Calculated properties

Ta5Nb3O12 (space group P1) | TASK | theoretical band-gap energy: 0.72 eV
ZnHf₂C (space group P6₃/mmc) | HISS | theoretical band-gap energy: 0.00 eV